Compound  Space group  System  Theory  Remark  Surface energy [J/m²]
Cs11LiPd6I12Cl24  P1  (001) surface  r²SCAN  -  0.12
Co3MnSiV(10-17) surface  R3m  -  r²SCAN  -  2.41
ordered W1.5Mo0.5N3(011) surface  P2_1  -  r²SCAN  -  2.30
BiS2(132) surface  Cmc2_1  -  r2SCAN+rVV10  -  0.49
Ga2LiTa(100) surface  P4/mmm  -  PBEsol  -  1.47
Cs12FH11S6Se4Te(110) surface  Pm  -  r2SCAN+rVV10  -  0.26
CaO3Po(11-20) surface  R3c  -  r²SCAN  -  0.72
B3Cr4Re(102) surface  I4/mcm  -  r²SCAN  -  2.72
Ca2CrO4(111) surface  Pbam  -  r²SCAN  -  0.63
Hf12Mo4N24Sc7Ti(11-1) surface  P1  -  r²SCAN  -  2.12
Au3Zn  I4/mmm  (112) surface  r²SCAN  -  0.94
Bi2Mg5Te2(001) surface  P4_2/nmc  -  r2SCAN+rVV10  perhaps lowered by a distortion  0.84